Relaxed structures from a DFT study of these cases:
- a Ge dangling bond (backed by three Ge) with added F near the interface of GeO2 on Ge(001)
- a Ge dangling bond (backed by three Ge) near the interface of GeO2 on Ge(001)

They can include metastable forms and reference structures, such as a clean host or a free molecule. Learned potentials proposed many of the starting structures, and made any amorphous part.

A periodic cell (FGe124H5O63), relaxed in r2SCAN:
193
Lattice="11.3532 0 0 0 11.3532 0 0.4811 -0.3806 28.5721" pbc="T T T"
O 5.023 4.798 0.143
H 4.321 9.217 0.145
O 5.832 0.511 0.58
O 3.156 2.828 0.848
O 8.576 8.203 0.816
F 11.128 5.522 0.916
Ge 7.234 1.348 1.296
Ge 9.775 9.435 1.314
Ge 1.99 1.623 1.461
Ge 4.284 4.017 1.549
Ge 2.067 7.408 1.556
Ge 3.88 9.154 1.591
Ge 10.091 4.278 1.657
Ge 7.442 7.101 1.685
Ge 8.637 11.181 2.647
Ge 0.169 8.405 2.741
Ge 0.231 2.732 2.812
Ge 5.933 2.767 2.838
Ge 3.075 11.178 2.759
Ge 3.008 5.594 2.89
Ge 5.764 8.353 2.923
Ge 8.715 5.62 3.111
Ge 10.085 1.251 4.123
Ge 4.511 1.255 4.198
Ge 1.53 9.888 4.202
Ge 7.228 9.862 4.203
Ge 1.582 4.175 4.276
Ge 10.22 7.048 4.34
Ge 7.25 4.144 4.364
Ge 4.453 6.9 4.368
Ge 3.045 2.705 5.598
Ge 8.72 2.678 5.636
Ge 2.978 8.42 5.623
Ge 8.689 8.464 5.631
Ge 0.127 11.258 5.644
Ge 0.214 5.574 5.739
Ge 5.878 11.249 5.689
Ge 5.844 5.532 5.792
Ge 1.584 1.326 7.024
Ge 7.297 1.306 7.097
Ge 4.405 4.098 7.125
Ge 10.11 4.129 7.072
Ge 1.621 7.007 7.117
Ge 7.294 7.026 7.07
Ge 4.419 9.822 7.052
Ge 10.081 9.85 7.097
Ge 2.994 -0.099 8.437
Ge 8.688 -0.095 8.538
Ge 0.193 2.733 8.482
Ge 5.862 2.709 8.507
Ge 3.019 5.568 8.529
Ge 8.691 5.581 8.457
Ge 0.16 8.413 8.491
Ge 5.848 8.417 8.483
Ge 4.401 1.299 9.883
Ge 10.135 1.326 9.923
Ge 1.581 4.149 9.932
Ge 7.274 4.182 9.876
Ge 4.456 6.994 9.924
Ge 10.09 6.981 9.9
Ge 1.602 9.837 9.872
Ge 7.245 9.834 9.929
Ge 0.208 -0.12 11.309
Ge 5.78 -0.112 11.315
Ge 3.023 2.726 11.328
Ge 8.714 2.802 11.281
Ge 5.858 5.555 11.329
Ge 11.503 5.576 11.323
Ge 3.023 8.443 11.3
Ge 8.67 8.396 11.322
Ge 7.202 1.409 12.592
Ge 1.631 1.275 12.745
Ge 1.589 7.021 12.68
Ge 10.134 9.813 12.702
Ge 4.421 4.162 12.761
Ge 10.107 4.176 12.78
Ge 7.246 6.98 12.751
Ge 4.385 9.846 12.8
Ge 8.63 -0.025 13.886
Ge 11.576 2.702 14.112
Ge 2.968 5.611 14.113
Ge 5.849 2.732 14.162
Ge 8.686 5.622 14.195
Ge 5.789 8.377 14.163
Ge 11.575 8.398 14.163
Ge 2.994 -0.094 14.296
Ge 7.319 9.879 15.311
Ge 10.06 1.254 15.37
Ge 1.627 4.136 15.527
Ge 7.252 4.181 15.575
Ge 4.283 7.032 15.63
Ge 10.177 6.98 15.619
Ge 4.526 1.28 15.677
Ge 1.548 9.812 15.738
Ge 9.157 8.979 16.592
Ge 8.925 2.874 16.772
Ge 10.881 10.798 16.751
Ge 6.035 -0.22 16.906
Ge 3.34 3.053 16.939
Ge 11.343 5.263 16.937
Ge 5.643 5.471 16.9
O 10.092 4.071 17.306
Ge 2.954 8.431 17.251
O 4.487 4.277 17.553
H 6.917 0.617 17.825
O 6.422 6.43 18.187
O 8.352 8.924 18.19
O 8.412 2.123 18.302
H 0.549 5.59 18.303
O 10.759 0.224 18.363
O 2.526 2.483 18.408
Ge 4.702 9.73 18.377
O 2.059 7.466 18.52
O 3.958 -0.252 19.226
O 10.643 7.589 19.224
O 6.731 3.875 19.565
O 5.478 8.73 19.635
O 1.095 9.815 19.614
Ge 6.366 7.228 19.747
Ge 0.922 8.077 19.712
Ge 9.172 8.467 19.661
Ge 8.227 2.969 19.809
Ge 11.062 10.852 19.916
Ge 2.615 2.977 20.08
O 9.654 3.911 20.1
O 3.855 4.178 20.325
O 1.142 3.802 20.483
O 7.964 7.503 20.45
O 9.723 9.884 20.54
Ge 5.521 4.402 20.736
Ge 3.965 0.233 20.891
O 5.682 6.13 20.943
O 11.472 0.776 20.998
O 2.857 1.562 21.071
O 8.043 1.888 21.169
O 5.596 0.691 21.323
Ge 10.944 3.908 21.266
O 1.166 7.685 21.39
O 10.768 5.504 21.904
O 3.5 10.219 21.857
Ge 6.569 1.895 22.119
O 5.894 3.514 22.199
O 5.735 8.427 22.522
O 10.731 2.832 22.619
Ge 11.725 6.738 22.638
Ge 11.197 1.151 22.685
Ge 4.426 9.459 23.121
O 9.966 0.093 23.267
O 1.725 6.115 23.551
O 7.742 6.402 23.626
O 10.476 7.554 23.594
O 1.221 0.988 23.749
O 3.42 2.75 23.652
Ge 6.145 7.139 23.672
O 6.947 1.491 23.756
O 4.718 6.07 23.75
H 3.956 3.455 24.036
O 3.215 8.518 23.959
O 4.995 10.755 24.154
Ge 3.18 6.799 24.27
Ge 9.257 6.701 24.563
O 7.902 10.332 24.645
Ge 6.521 0.058 24.651
Ge 2.102 2.202 24.653
Ge 9.486 -0.263 24.918
O 1.093 3.568 25.034
O 10.047 5.207 25.051
O 5.998 8.131 25.125
O 10.509 9.823 25.514
H 9.435 0.959 25.814
O 2.801 1.414 26.048
Ge 11.349 4.493 26.041
O 2.956 6.449 25.953
O 8.722 7.612 25.978
O 6.361 0.64 26.295
Ge 7.07 7.962 26.48
O 1.734 10.057 26.528
O 11.691 7.62 26.707
Ge 11.52 9.347 26.831
Ge 1.5 6.315 26.947
O 10.56 3.193 26.96
Ge 2.641 0.06 27.12
O 6.389 6.572 27.28
O 6.882 9.4 27.46
O 4.188 10.713 27.545
Ge 5.926 10.884 27.563
O 8.129 4.363 27.657
Ge 9.351 3.244 28.245
O 10.833 9.794 28.383
O 1.776 0.6 28.546
O 8.615 1.645 28.479
Ge 6.944 5.404 28.458
O 2.345 6.468 28.468
